Computed values

harmonic transition-state theory on RPBE//rev-vdW-DF2 predicts that the reaction CH3CH2OH* → CH2CH2OH* + H* on Ir(111) precovered with 2.9 CH2CHCH2 per nm² (1.03 nm² cell) (remark: the reactant is unbound in this method, so this means little) has a log10 of the forward rate constant in s⁻¹ (200 °C) of -5.3, a log10 of the forward rate constant in s⁻¹ (300 °C) of -2.4 and a log10 of the forward rate constant in s⁻¹ (400 °C) of -0.4.
harmonic transition-state theory on optB88-vdW//rev-vdW-DF2 gives the dissociation of adsorbed SiHBr$_{3}$ into adsorbed SiHBr$_{2}$ and Br on Si/Ti-terminated C54 TiSi$_{2}$(131) (a < b < c setting) (remark: the same calculation in rev-vdW-DF2 missed its lab check on barriers; it probably has a faster way to split; further bonds break past the saddle) a log10 of the forward rate constant in s⁻¹ (200 °C) of 12.9, a log10 of the forward rate constant in s⁻¹ (300 °C) of 12.9, a log10 of the forward rate constant in s⁻¹ (400 °C) of 12.9, a log10 of the backward rate constant in s⁻¹ (300 °C, per site at unit coverages) of -7.6 and a log10 of the reaction probability per collision from the gas (300 °C) of 0.0.
harmonic transition-state theory on r2SCAN+rVV10//rev-vdW-DF2 predicts that the reaction (CH3)2NNH2* → N(CH3)2* + NH2* on Mo(110) precovered with 1.7 C6H6 per nm² (1.75 nm² cell) (remark: the same calculation in rev-vdW-DF2 missed its lab check on clean surfaces' barriers; may be too fast, as any rise to the separated fragments isn't counted) has a log10 of the forward rate constant in s⁻¹ (200 °C) of 10.6, a log10 of the forward rate constant in s⁻¹ (300 °C) of 11.1 and a log10 of the forward rate constant in s⁻¹ (400 °C) of 11.5.
harmonic transition-state theory on rev-vdW-DF2 gives the surface reaction N$_{2}$H$_{4}$(ads) → 2 NH$_{2}$(ads) on Rh(111) with 1.3 preadsorbed Cp ligands per nm² (in-plane cell area 1.57 nm²) (remark: this method missed its lab check on clean surfaces' barriers) a log10 of the forward rate constant in s⁻¹ (200 °C) of 10.5, a log10 of the forward rate constant in s⁻¹ (300 °C) of 10.9, a log10 of the forward rate constant in s⁻¹ (400 °C) of 11.3 and a log10 of the backward rate constant in s⁻¹ (300 °C, per site at unit coverages) of -1.8.
harmonic transition-state theory on rev-vdW-DF2 predicts that the reaction Ni(Me-amd)* → Ni* + Me-amd* on Ni/Si-terminated NiSi(010) (axes b < a < c) (Me-amd: N,N'-dimethylacetamidinate) (remark: this method missed its lab check on barriers; the barrier may be too low, as DFT didn't follow the whole path) has a log10 of the forward rate constant in s⁻¹ (200 °C) of 8.0, a log10 of the forward rate constant in s⁻¹ (300 °C) of 8.9, a log10 of the forward rate constant in s⁻¹ (400 °C) of 9.6 and a log10 of the backward rate constant in s⁻¹ (300 °C, per site at unit coverages) of 6.7.
harmonic transition-state theory on RPBE//rev-vdW-DF2 gives the reaction CH3CH2OH* → CH3CH2O* + H* on Ru(0001) precovered with 2.0 CH2CHCHCH2 per nm² (1.02 nm² cell) (remark: the reactant is unbound in this method, so this means little) a log10 of the forward rate constant in s⁻¹ (200 °C) of 7.7, a log10 of the forward rate constant in s⁻¹ (300 °C) of 8.6 and a log10 of the forward rate constant in s⁻¹ (400 °C) of 9.3.
harmonic transition-state theory on optB88-vdW//rev-vdW-DF2 predicts that the reaction Cu(CH3C(O)CHC(CH2)O)(acac)* → Cu(acac)* + CH3C(O)CHC(CH2)O* on Al/Cu-terminated η2-CuAl(001) (axes b < c < a) (acac: acetylacetonate) (remark: the same calculation in rev-vdW-DF2 missed its lab check on barriers) has a log10 of the forward rate constant in s⁻¹ (200 °C) of -0.3, a log10 of the forward rate constant in s⁻¹ (300 °C) of 2.1, a log10 of the forward rate constant in s⁻¹ (400 °C) of 3.7 and a log10 of the backward rate constant in s⁻¹ (300 °C, per site at unit coverages) of -4.1.
harmonic transition-state theory on RPBE//rev-vdW-DF2 gives the reaction SiH2Cl2* → SiH2Cl* + Cl* on Co/Si-terminated CoSi(100) precovered with 4.3 PF3 per nm² (1.17 nm² cell) (remark: the barrier may be too low, as DFT didn't follow the whole path; the reactant is unbound in this method, so this means little) a log10 of the forward rate constant in s⁻¹ (200 °C) of 1.9, a log10 of the forward rate constant in s⁻¹ (300 °C) of 3.8 and a log10 of the forward rate constant in s⁻¹ (400 °C) of 5.1.
harmonic transition-state theory on optB88-vdW//rev-vdW-DF2 predicts that the reaction Hf(cyclo[CCHCHCHCH])(CH3)2(Cp)* → Hf(CH3)2(Cp)* + cyclo[CCHCHCHCH]* on Si-terminated HfSi(210) (axes b < c < a) (remark: the same calculation in rev-vdW-DF2 missed its lab check on barriers; an adsorbate's ring lies on the surface, and has nearly left its metal) has a log10 of the forward rate constant in s⁻¹ (200 °C) of 3.8, a log10 of the forward rate constant in s⁻¹ (300 °C) of 5.5 and a log10 of the forward rate constant in s⁻¹ (400 °C) of 6.7.
harmonic transition-state theory on optB88-vdW//rev-vdW-DF2 predicts that the reaction RuCl2(CO)3* → RuCl2(CO)2* + CO* on Al-terminated RuAl(100) precovered with 5.6 CH3 per nm² (periodic surface cell of 1.07 square nanometres) (remark: the same calculation in rev-vdW-DF2 missed its lab check on clean surfaces' barriers; the layer rearranges into a higher form than its reference, and a lower one may exist; may be too fast, as any rise to the separated fragments isn't counted) has a log10 of the forward rate constant in s⁻¹ (200 °C) of 2.8, a log10 of the forward rate constant in s⁻¹ (300 °C) of 4.8 and a log10 of the forward rate constant in s⁻¹ (400 °C) of 6.2.
harmonic transition-state theory on optB88-vdW//rev-vdW-DF2 predicts that MoF$_{6}$(ads) → MoF$_{5}$(ads) + F(ads) on tetragonal MoSi$_{2}$(112) (Si termination, F precoverage 7.3 nm⁻²) (in-plane cell area 1.24 nm²) (remark: the same calculation in rev-vdW-DF2 missed its lab check on clean surfaces' barriers; the surface itself rearranges; the layer rearranges into a higher form than its reference, and a lower one may exist; may include a further rebuilding of the surface; the saddle is mainly another motion than the bond's breaking; may be too fast, as any rise to the separated fragments isn't counted) has a log10 of the forward rate constant in s⁻¹ (200 °C) of 8.3, a log10 of the forward rate constant in s⁻¹ (300 °C) of 9.0 and a log10 of the forward rate constant in s⁻¹ (400 °C) of 9.6.
harmonic transition-state theory on r2SCAN+rVV10//rev-vdW-DF2 predicts that dissociation of adsorbed C$_{2}$H$_{6}$ into C$_{2}$H$_{5}$* and H* on Al-terminated ZrAl$_{3}$(110) (D0₂₃ structure) (remark: the same calculation in rev-vdW-DF2 missed its lab check on barriers) has a log10 of the forward rate constant in s⁻¹ (200 °C) of -1.6, a log10 of the forward rate constant in s⁻¹ (300 °C) of 0.6, a log10 of the forward rate constant in s⁻¹ (400 °C) of 2.2, a log10 of the backward rate constant in s⁻¹ (300 °C, per site at unit coverages) of 2.5 and a log10 of the reaction probability per collision from the gas (300 °C) of -11.4.
harmonic transition-state theory on rev-vdW-DF2 predicts that TiI4 + Si → TiI3 + SiI (all species adsorbed on Si/Ti-terminated Ti5Si3(0001)) (remark: this method missed its lab check on barriers; the program warned about an electronic state; only an estimate, as no saddle converged) has a log10 of the forward rate constant in s⁻¹ (200 °C, per site at unit coverages) of 6.3, a log10 of the forward rate constant in s⁻¹ (300 °C, per site at unit coverages) of 7.3, a log10 of the forward rate constant in s⁻¹ (400 °C, per site at unit coverages) of 8.1 and a log10 of the backward rate constant in s⁻¹ (300 °C, per site at unit coverages) of -0.3.
harmonic transition-state theory on rev-vdW-DF2 predicts that the reaction Hf(CH3O)(MeCp)2(CH3)(NH2)* → Hf(CH3O)(MeCp)2(CH3)* + NH2* on Hf/N-terminated HfN(100) (remark: this method missed its lab check on barriers) has a log10 of the forward rate constant in s⁻¹ (200 °C) of 0.6, a log10 of the forward rate constant in s⁻¹ (300 °C) of 2.7, a log10 of the forward rate constant in s⁻¹ (400 °C) of 4.1 and a log10 of the backward rate constant in s⁻¹ (300 °C, per site at unit coverages) of -1.2.
harmonic transition-state theory on optB88-vdW//rev-vdW-DF2 predicts that the reaction Al(CH3CH(CH2)CH3)(acac)* → Al(acac)* + CH3CH(CH2)CH3* on Al/Cu-terminated θ-CuAl2(101) (acac: acetylacetonate) (remark: the same calculation in rev-vdW-DF2 missed its lab check on barriers) has a log10 of the forward rate constant in s⁻¹ (200 °C) of 1.4, a log10 of the forward rate constant in s⁻¹ (300 °C) of 3.4, a log10 of the forward rate constant in s⁻¹ (400 °C) of 4.8 and a log10 of the backward rate constant in s⁻¹ (300 °C, per site at unit coverages) of 9.7.
harmonic transition-state theory on RPBE//rev-vdW-DF2 gives the surface reaction SiH$_{2}$Cl$_{2}$* → SiH$_{2}$Cl* + Cl* on silicon-terminated Mo$_{3}$Si(110) precovered with 3.0 CO/nm² (in-plane cell area 1.35 nm²) (remark: an adsorbed state may be short-lived; it may split as it lands) a log10 of the forward rate constant in s⁻¹ (200 °C) of 8.6, a log10 of the forward rate constant in s⁻¹ (300 °C) of 9.3 and a log10 of the forward rate constant in s⁻¹ (400 °C) of 9.8.
harmonic transition-state theory on optB88-vdW//rev-vdW-DF2 predicts that the reaction Al(acac)Cl2* → Al(acac)Cl* + Cl* on Al-terminated NiAl(100) (acac: acetylacetonate) (remark: the same calculation in rev-vdW-DF2 missed its lab check on barriers; an adsorbate has partly split) has a log10 of the forward rate constant in s⁻¹ (200 °C) of 11.8, a log10 of the forward rate constant in s⁻¹ (300 °C) of 11.9 and a log10 of the forward rate constant in s⁻¹ (400 °C) of 12.0.
harmonic transition-state theory on r2SCAN+rVV10//rev-vdW-DF2 gives the reaction Rh(CH2CHCH2)(CO)2* → Rh(CH2CHCH)(CO)2* + H* on Al/Rh-terminated RhAl(110) precovered with 5.9 CH3 per nm² (1.01 nm² cell) (remark: the same calculation in rev-vdW-DF2 missed its lab check on clean surfaces' barriers; the barrier may be too high, as the path starts above the reactants' lowest state; the layer rearranges into a higher form than its reference, and a lower one may exist; may be too fast, as any rise to the separated fragments isn't counted) a log10 of the forward rate constant in s⁻¹ (200 °C) of -7.3, a log10 of the forward rate constant in s⁻¹ (300 °C) of -3.7, a log10 of the forward rate constant in s⁻¹ (400 °C) of -1.2 and a log10 of the reaction probability per collision from the gas (300 °C, if the layer doesn't block it) of -0.8.